pristine molybdenum (110) substrate, surface Mo atom (bonded to H and 10 Mo, and to B of the adsorbate; 0.1 Å above the adsorbate-free surface's top heavy atom; one of 2 alike) beside the adsorbed product of the step B2H6 → H* + B2H5* (B2H6 dissociates at its B-H bond), surface concentration Γ = 0.89 nm⁻² | PBEsol ΔSCF on r²SCAN+rVV10 geometries (remark: its lab check passed, but had no case like this; the product may have lower forms) | binding energy of the Mo 3d5/2 photoemission line (zero at the Fermi level, calibrated using one measured line): 227.73 eV | EB(Mo 3d5/2) − EB(substrate Mo 3d5/2): -0.17 eV